DFT results

methylated a-SiO2 slab modeling SiOCH, bearing 2.8 Si-CH3 groups and 1.4 OH groups per nm², methanethiol adsorbed, supercell area of 1.45 nm² by transition-state theory on rev-vdW-DF2//r²SCAN+rVV10 (remark: not checked against measurements; one patch of a glass that a learned potential made; the slab may have a lower form) → E_a(molecular desorption, 250 °C) in the Arrhenius rate law 0.43 eV, log10(k_des/s⁻¹) for molecular desorption at 150 °C 10.4, log10(k_des/s⁻¹) for molecular desorption at 250 °C 11.4, log10(k_des/s⁻¹) for molecular desorption at 350 °C 12.0, log10(k_des/s⁻¹) for molecular desorption at 450 °C 12.5
InGaZnO4 (amorphous, quench rate = 270 K/ps), Ga atom (neighbours O at 1.82, 1.83 and 1.86 Å; nearest metal Zn at 3.18 Å; 1.84 Å from the defect) at an O vacancy (charge +1; the missing O was bonded to 2 Ga and 1 Zn; nearest metals Ga at 1.8 Å, Ga at 2.0 Å, Zn at 2.5 Å, Zn at 3.1 Å and In at 3.3 Å) by LAK on r²SCAN geometries (remark: a learned potential made the glass; this form is never the stable one in HSE06) → s-projected atomic spin population (PAW sphere) 0.043 electrons, n_p↑ − n_p↓ within the atomic PAW sphere 0.060 electrons, d-projected spin population within the atomic PAW sphere 0.007 electrons